crystal & case & method & net spin on all the Au atoms [electrons] & net spin on all the Bi atoms [electrons] & net spin on all the Si atoms [electrons] \\
\hline
silicon-I & substitutional Au atom paired with a substitutional Bi atom (Au_Si–Bi_Si), -1 charge state, S = 1/2, symmetry close to C1 & DD-PBE0 on HSE06 geometries & 0.17 & 0.01 & 0.82 \\